Calculated properties

formula; symmetry; case; theory; remark; result
β-Ga2O3; -; N_{i} center, charge +2, spin 1/2, about C1 symmetry, nucleus: Ga with 6 O at 1.91 to 2.17 Å, 3.28 Å from the atom with the most spin; PBEsol on HSE06 geometries; -; "C_Q(⁶⁹Ga) 23.1 MHz; Voronoi atomic spin population ρ 0.009 electrons"
HfZrO4; Pc; interstitial O, polar orthorhombic phase, Hf and Zr in alternate (001) planes, charge -1, spin 1/2, about C1 symmetry, nucleus: O with 1 O at 2.00 Å, 2 Hf at 2.07 to 2.44 Å and 2 Zr at 2.11 to 2.87 Å, part of the defect and with the most spin; r²SCAN on HSE06 geometries; this charge is never the stable one; "oxygen-17 quadrupole coupling constant (QCC) -7.58 MHz; Voronoi atomic spin population ρ 0.518 electrons"
Si28B24N54C8H10 model of amorphous SiBCN with 8 at.% hydrogen; -; reaction B-C + HF → B-F + H-C of one molecule with one B-C bond, at one B–C bond (1.55 Å) chosen for its low-lying transition state, where the attacked B has 2 N and 1 C neighbors and the leaving C has 3 B and 1 Si, at 93°, 99° and 105° to the bond; PBE0-D3(BJ) on r²SCAN+rVV10 geometries; "barely checked against measurements; the glass is a bond-switching model; this glass's gap and easiest reactions may be those of defects; probably about 0.2 eV too low, to judge by coupled cluster on molecules"; "TS energy (relative to the isolated molecule and bare glass) 1.17 eV; reaction barrier measured from the molecule's most stable state beside the bond 1.92 eV"
Si(001)-(2×1) surface terminated with hydrogen except at the reaction site; -; band of the rock of CH3 bonded to Ge (2 modes per cell) at the reacting site after the step SiH3CH3(g) → SiH3* + CH3* (at neighbouring atoms of two dimers in one row (bare Ge and bare Ge)), computational cell 2.4 nm² in area; r²SCAN+rVV10; the product may have lower forms; "harmonic vibrational frequency (intensity-weighted average) 793 cm-1; harmonic frequency of the deuterated isotopologue (D replacing H) 602 cm-1"
a-In–Ga–Zn–O with cation ratio In:Ga:Zn = 1:2:1; -; "O atom (bonded to 1 In and 2 Ga; 2.79 Å from the defect) at an O vacancy holding one H (charge +1; as H on metal; the missing O was bonded to 3 In and 1 Ga; nearest metals In at 1.9 Å, In at 2.5 Å, In at 2.6 Å, Ga at 2.7 Å and Zn at 3.0 Å)"; HSE06 on r²SCAN geometries; "such values missed their lab check; a learned potential made the glass; includes a lasting rearrangement of the glass"; ¹⁷O NMR quadrupolar coupling parameter C_Q 5.76 MHz
dissociative electron attachment to gas-phase C2HF5 yielding CHF2CF2⁻ + F; -; parent molecule: pentafluoroethane; B2GP-PLYP-D3(BJ)//ωB97X-D3(BJ); not checked against measurements; 0 K thermochemical limit for the reaction 3.74 eV
otherwise clean Si(001)-(2×1) with a Ge top layer; -; "reaction SiCl2* → SiCl* + Cl* (decomposition of an adsorbed fragment; the group's Cl moves to a surface Ge atom that is bonded to its site) bridging neighbouring atoms of two dimers in one row (Ge and Ge), slab model with a 2.36 nm² lateral cell"; transition-state theory on rev-vdW-DF2//r²SCAN+rVV10; "r2SCAN+rVV10 missed its lab check on barriers; the reference surface relaxed to a lower form"; "base-10 logarithm of the barrier-crossing rate constant in s⁻¹ at 400 °C 8.1; base-10 logarithm of the barrier-crossing rate constant in s⁻¹ at 600 °C 9.1; base-10 logarithm of the barrier-crossing rate constant in s⁻¹ at 800 °C 9.8; base-10 logarithm of the barrier-crossing rate constant in s⁻¹ at 1000 °C 10.3"
RuAl; Pm-3m; He trapped at a vacancy of Al, He with 7 Al and 7 Ru neighbors, one Ru leaving its site to form the antisite Ru_Al; r2SCAN meta-GGA; -; "smallest ħω of the three localized He modes in a rigid host lattice 54 meV; second-lowest of the three local vibrational mode energies of He (host atoms fixed) 54 meV; vibrational quantum hν of He in a rigid host (stiffest of three modes) 59 meV"
gas-phase dissociative electron attachment e⁻ + Rh(MeCp)2 → Rh(MeCp)⁻ + MeCp; -; -; PBE0-D3(BJ)//ωB97X-D3(BJ); not checked against measurements; 0 K thermochemical limit for the reaction 3.12 eV
2H-MoTe2; P63/mmc; Al on Mo's site; HSE06 hybrid DFT; not checked against measurements; "ZPL (e⁻ capture at q = 0) 0.79 eV; relaxation energy for electron capture in charge state 0 0.16 eV; mean energy of the phonons coupled to electron capture by a center of charge 0 8 meV; Huang–Rhys factor (lower bound) for electron capture in the 0 charge state 19.8; classical barrier height E_b for radiationless electron capture at defect charge 0 0.61 eV; PL band maximum ħω_max for radiative capture of a CBM electron in charge state 0 0.63 eV"
helium–barium neutral-atom pair in isolation; -; lowest electronic state found, positive when Ba carries the partial positive charge; scalar-relativistic r²SCAN; -; "net electric dipole at a pair distance of 1.4 Å 1.98 D; net electric dipole at a pair distance of 1.5 Å 1.40 D; net electric dipole at a pair distance of 1.6 Å 0.82 D; net electric dipole at a pair distance of 1.8 Å -0.22 D; net electric dipole at a pair distance of 2 Å -0.99 D; net electric dipole at a pair distance of 2.2 Å -1.48 D"
Al,Ta:HfO2, orthorhombic Pbcn, 6.25% Al + 6.25% Ta on cation sites; -; zero external stress, random alloy modelled by one Hf28Al2Ta2O64 SQS; HSE06 on r²SCAN+rVV10 geometries; not checked against measurements; ΔE vs. Pca2_1 -36.0 meV per formula unit
amorphous SiO2 with 4.1 OH per nm²; -; "reaction O-H* + Ru(tmm)(CO)3 → O-Ru(CO)3(tmm·H)* (Ru(tmm)(CO)3 = tricarbonyl(trimethylenemethane)ruthenium) at a full inhibitor layer of methanesulfonic acid (bound by MeSO3H + OH* → CH3SO3* + H2O; 3.4 per nm²), less one molecule per cell,, 1.45 nm² cell"; r²SCAN+rVV10; "not checked against measurements; from a constrained structure, not a true saddle; one patch of a glass that a learned potential made; the slab has a lower form"; "energy of the transition state with respect to the separated reactants 0.60 eV; activation energy E_a referenced to the adsorbed state 1.44 eV; transition-state destabilization by the inhibitor (positive if raised), inhibited minus uninhibited surface at their respective best sites 0.44 eV"
the gas-phase ion-pair formation e⁻ + Al(OH)2 → Al(OH)⁺ + OH⁻ + e⁻; -; -; B2GP-PLYP-D3(BJ)//ωB97X-D3(BJ); not checked against measurements; 0 K thermochemical limit for the reaction 10.51 eV
am-Al2O3 with a surface OH concentration of 7.2 per nm²; -; "O atom (bonded to C and Hf, and to Al of the surface; O-C 1.42 Å, O-Hf 2.23 Å, O-surface Al 1.78 Å) of intact adsorbed Hf(OMe)4, adsorbate coverage of 0.90 per nm²"; HSE06 ΔSCF on r²SCAN+rVV10 geometries; "its lab check passed, but had no case like this; one small patch, and a learned potential made the glass; the surface is metastable, as it has a lower form; partly dissociated, with a bond stretched by over 18%; a bond of the surface opens"; "O 1s core-electron binding energy (CEBE) from the adsorbate-free substrate's vacuum level on a scale anchored to one measured line 537.10 eV; E_B(O 1s) − E_B(substrate O 1s) 1.11 eV"
4H-SiC:Sb (P63mc, [Sb] = 3.0×10²¹ cm⁻³, 6.25% of Si sites); -; neutral dopant in a periodic supercell, quasi-cubic site with 4 C neighbors, undoped r2SCAN lattice parameters, 3m site symmetry, without SOC; HSE06 on r²SCAN geometries; "not checked against measurements; another form is close in energy, and other methods may prefer it; the Fermi level is uncertain"; height of the Fermi level above the conduction band bottom 0.540 eV
the bcc Mo(110) / 3.6 B atoms per nm² / bcc Mo(110) junction; -; listed from the bottom up, close-packed rows parallel; r2SCAN meta-GGA; an idealized interface; "Bader charge of interlayer B, averaged over atoms -0.74 e; minimum B-Mo distance 2.21 Å"
adsorbed Si2Cl6 on β-Si3N4(0001) with surface densities of 6.0 nm⁻² OH and 6.0 nm⁻² NH; -; non-dissociative adsorption, θ = 0.67 nm⁻²; rev-vdW-DF2//r²SCAN+rVV10; "not checked against measurements; partly dissociated, with a bond stretched by over 18%; the surface is metastable, as it has a lower form; a bond of the surface opens"; adsorption energy (negative if bound) -0.72 eV
ethylenediamine adsorbed on bare Cu(111); -; non-dissociative adsorption, θ = 1.14 nm⁻²; r²SCAN+rVV10; -; "surface deformation energy 0.13 eV; E_def(adsorbate) 0.23 eV; interaction energy between the deformed adsorbate and the deformed surface -1.81 eV; E_ads,nl (nonlocal dispersion part of the adsorption energy) -0.42 eV"
solid Ir(C15H23Si2)(cod) (C15H23Si2 has SMILES C[Si](C)(C)c1cc([Si](C)(C)C)[c-]2ccccc12); -; molecular crystal, space group P21/c, Z = 4 in the primitive cell, hypothetical structure based on the Co analogue; rev-vdW-DF2; "this method missed its lab check on differences between like compounds; this functional's sublimation energies depend on the pseudopotentials"; "electronic sublimation energy (no vibrational corrections) 138.4 kJ/mol; Δ_subH at 298 K (approximated by static Δ_subE − 2RT) 133.4 kJ/mol; cohesive energy of the crystal relative to unrelaxed molecules 145.7 kJ/mol; molecular relaxation energy (gas-phase minimum minus isolated molecule at its crystal geometry) -7.4 kJ/mol"
a 3-layer stack of BN in Ab Bc Cb stacking; -; sites lettered from the bottom, anions in capitals; DFT-LDA; not checked against measurements; "E_v vs. top-surface vacuum level -5.987 eV; conduction band edge with respect to the vacuum level above the slab -1.926 eV"
ligand-dissociation step Ni(CH3NC(CH3)NCH2)* ⟶ Ni* + CH3NC(CH3)NCH2* at the Ni(111) surface; -; -; optB88-vdW//rev-vdW-DF2; the same calculation in rev-vdW-DF2 missed its lab check; activation barrier relative to the adsorbed reactant 0.34 eV
the gas-phase abstraction ZnCl2 + H → ZnCl + HCl; -; -; PBE0-D3(BJ)//ωB97X-D3(BJ); -; ΔH of reaction at 298 K -4.1 kJ/mol
the reaction C2H4* → 2 CH2* on Si-terminated NbSi2(10-12); -; -; rev-vdW-DF2; -; "d(C–C) at the saddle point for the bond being cleaved 2.04 Å; magnitude of the TS imaginary frequency with the slab atoms held fixed 414 cm-1; net Bader charge of the adsorbate at the transition state -1.56 e; ΔZPE‡ (forward) -0.10 eV"
gas-phase dissociative electron attachment e⁻ + WO2(OH)(OtBu) → WO2(OH) + OtBu⁻; -; -; ωB97M-V//ωB97X-D3(BJ); not checked against measurements; 0 K thermochemical limit for the reaction 3.02 eV
O vacancy in the vicinity of the a-InGaZnO4/a-SiO2 interface (model no. 2); -; d = 0.4 Å from interface 1 into a-SiO2, first shell 2 In / 1 Si; TASK; "one site in one model; includes a wider rearrangement of the stack; the same calculation in HSE06 missed its lab check"; U_eff (q = +1) -0.37 eV
RbTaO3; Amm2; -; GGA-PBEsol; "the same calculation in r2SCAN+rVV10 missed its lab check; a very soft mode makes the permittivity uncertain along one axis; functionals disagree over twofold along one direction; functionals disagree on whether it's polar; the cell is polar, so this may be a frozen ferroelectric's response; its symmetry isn't settled; one mode may be slightly unstable; the soft mode is very sensitive to the pseudopotentials"; static relative permittivity (at 0 K) 4060
additional copper atom in the amorphous ZrO2 matrix; -; charge state q = +2, electron chemical potential at midgap, average over the cells' most stable sites; PBEsol on r²SCAN geometries; "not checked against measurements; a learned potential made the glass"; "incorporation energy with respect to bulk Cu 0.96 eV; solution energy relative to an isolated Cu atom -3.11 eV"
Si4O5N2 layer on the (001) surface of silicon; -; "Si atom (bonded to 1 O at 1.63 Å and 3 Si at 2.31 to 2.35 Å; bonded to the added O; 1.1 Å into the Si from the interface) at a Si dangling bond (backed by three Si, a model of the Pb1 centre) with added OH (charge 0; 0.1 Å into the amorphous Si4O5N2 from the interface) in a stack"; PBEsol ΔSCF on HSE06 geometries; "atoms' shifts narrowly missed their lab check; one small model of the interface; the frozen core made Si's shifts 12% too large in test molecules"; "Si 2p binding energy shift with respect to the same atom without the defect 0.52 eV; Si 2p binding-energy shift excluding final-state screening, vs. the same atom with no defect 0.42 eV; final-state (screening) contribution to the Si 2p binding energy shift relative to the same atom in the defect-free structure 0.10 eV"
aqueous-phase reaction between Si(OH)(CH3)(OSiH3)2 and H2O forming CH4 and Si(OH)2(OSiH3)2; -; undissociated species, c = 1 mol/L, pure H2O as implicit solvent only; LC-ωPBE-D3(BJ)/SMD//B3LYP-D4; checked against only a few measurements; G(products) − G(reactants) at 25 °C -90.8 kJ/mol
adsorbate-free Co(0001); -; "Cl atom (in Cl3Hf; bonded to Hf; one of 2 alike) of the adsorbed product of the step HfCl4 → HfCl3* + Cl*, adsorbate coverage of 1.19 per nm²"; r²SCAN on r²SCAN+rVV10 geometries; the product may have lower forms; "Cl Bader charge (ground state) -0.62 e; Bader atomic charge q(Cl) in the core-hole final state, hole charge counted 0.01 e; adsorbate's uptake of Bader electrons in response to core ionisation (overstates the charge transfer) 0.63; initial-state Cl 2p3/2 CLS range over like atoms (max − min) 0.09 eV"
gas-phase dissociative ionization e⁻ + MoO2MeCl → MoO2Cl + CH3⁺ + 2 e⁻; -; -; PBE0-D3(BJ)//ωB97X-D3(BJ); not checked against measurements; 0 K thermochemical limit for the reaction 12.94 eV